Calculated properties

NaBiTi$_{2}$O$_{6}$ (sodium bismuth titanium oxide) (C2/m, No. 12) was studied in DFT-PBE, where its lattice parameter along the a axis equals 10.91 Å, its lattice parameter b equals 5.462 Å, its c-axis lattice parameter equals 5.687 Å, its density equals 4.473 g/cm3, its average nearest-neighbor distance ⟨d$_{NN}$⟩ equals 1.953 Å and its lattice angle β of the conventional cell equals 111.8 °. Experimentally, Na0.5Bi0.5TiO3 (alloy, rhombohedral perovskite, R3c) has a density of 6.01 g/cm³ (ceramic, X-ray density, powder XRD Rietveld). intermetallic TaMo$_{2}$CuAl$_{7}$ (Cm, No. 8) was studied in DFT-PBEsol, where its lattice parameter along the a axis equals 9.317 Å, its lattice parameter b equals 3.696 Å and its c-axis lattice parameter equals 9.711 Å. Lu-site Ca (CaLu) in F2 Lu1 Se2 Y1 (R$\bar{3}$m, No. 166) (substituted fraction x = 1/4) was studied in DFT-PBE, where its lattice parameter along the a axis equals 4.037 Å, its c-axis lattice parameter equals 26.97 Å, its average distance from the dopant site to its 6 nearest neighbors equals 2.899 Å and its ΔV$_{atom}$/V$_{atom}$ equals 0.785 %. HfWO$_{4}$ (hafnium tungsten oxide) (Cmmm, No. 65) was studied in DFT-PBEsol, where its lattice parameter along the a axis equals 6.766 Å, its lattice parameter b equals 6.937 Å and its c-axis lattice parameter equals 3.025 Å. A (010) film of intermetallic TaNb (~14 Å thick ({110} of the parent cubic lattice)) was studied in DFT-PBEsol, where its lattice parameter along the a axis equals 3.276 Å, its lattice parameter b equals 4.625 Å, its average nearest-neighbor distance ⟨d$_{NN}$⟩ equals 2.784 Å and its thickness t measured between outermost atomic centres equals 11.42 Å. Within DFT-PBEsol, Si-site Sb (SbSi) (next to 3 Mo, 5 Si and 2 W) in W$_{2}$MoSi$_{6}$ (tungsten molybdenum silicide) (C222, No. 21) (substituted fraction x = 1/24) is found to have a lattice parameter along the a axis of 4.605 Å, a lattice parameter b of 7.997 Å, a c-axis lattice parameter of 6.651 Å, an average distance from the dopant site to its 10 nearest neighbors of 2.713 Å and a ΔV$_{atom}$/V$_{atom}$ of 2.074 %. SrRuO$_{3}$ (strontium ruthenium oxide) (Cmcm, No. 63) was studied in DFT-PBE, where its lattice parameter along the a axis equals 3.249 Å, its lattice parameter b equals 10.18 Å and its c-axis lattice parameter equals 7.483 Å. Within DFT-PBE, Cl substituting for Se (6-fold site) in BaTiSe2H2 (Pmm2) (1 in 8) is found to have a lattice parameter along the a axis of 3.711 Å, a lattice parameter b of 3.918 Å, a c-axis lattice parameter of 7.162 Å, an average distance from the dopant site to its 6 nearest neighbors of 2.946 Å and a ΔV$_{atom}$/V$_{atom}$ of 0.446 %. Within DFT-PBEsol, Cu-site Co (CoCu) in pyrite-type CuSe$_{2}$ (substituted fraction x = 1/8) is found to have a lattice parameter along the a axis of 6.010 Å, an average distance from the dopant site to its 6 nearest neighbors of 2.380 Å and a ΔV$_{atom}$/V$_{atom}$ of -1.855 %. LaY$_{2}$AlO$_{6}$ (lanthanum yttrium aluminum oxide) (R3, No. 146) was studied in DFT-r2SCAN, where its lattice parameter along the a axis equals 5.637 Å and its c-axis lattice parameter equals 14.77 Å. Within DFT-PBEsol, In3GaAs2Sb2 (Pm) is found to have a lattice parameter along the a axis of 6.200 Å, a lattice parameter b of 5.575 Å and a c-axis lattice parameter of 6.249 Å. Within PBE+D3(BJ), I substituting for Se (site 2 of 3) in WMoSSe3 (P3m1) (1 in 12) is found to have a lattice parameter along the a axis of 3.252 Å, a c-axis lattice parameter of 12.71 Å, an average distance from the dopant site to its 3 nearest neighbors of 2.779 Å and a ΔV$_{atom}$/V$_{atom}$ of 1.276 %. Within DFT-PBE, Sn-site P (PSn) in SnSi$_{3}$ (tin silicide) (P3m1, No. 156) (substituted fraction x = 1/9) is found to have a lattice parameter along the a axis of 4.030 Å, a c-axis lattice parameter of 6.654 Å, an average distance from the dopant site to its 4 nearest neighbors of 2.356 Å and a ΔV$_{atom}$/V$_{atom}$ of -2.247 %. Within DFT-PBEsol, intermetallic MnCo$_{2}$ (P$\bar{3}$m1, No. 164) is found to have a lattice parameter along the a axis of 2.414 Å, a c-axis lattice parameter of 5.932 Å, a density of 9.583 g/cm3, an average nearest-neighbor distance ⟨d$_{NN}$⟩ of 2.400 Å and a min. internuclear distance of 2.400 Å. Y-site Zr (ZrY) in LaYAl$_{2}$O$_{6}$ (lanthanum yttrium aluminum oxide) (R32, No. 155) (substituted fraction x = 1/4) was studied in DFT-PBE, where its lattice parameter along the a axis equals 5.351 Å, its c-axis lattice parameter equals 13.03 Å, its average distance from the dopant site to its 3 nearest neighbors equals 2.197 Å and its ΔV$_{atom}$/V$_{atom}$ equals -0.218 %. Within DFT-PBEsol, Al-site Cd (CdAl) in Ga$_{3}$AlO$_{6}$ (gallium aluminum oxide) (R3, No. 146) (substituted fraction x = 1/4) is found to have a lattice parameter along the a axis of 5.003 Å, a c-axis lattice parameter of 13.48 Å, an average distance from the dopant site to its 6 nearest neighbors of 2.187 Å and a ΔV$_{atom}$/V$_{atom}$ of 3.339 %.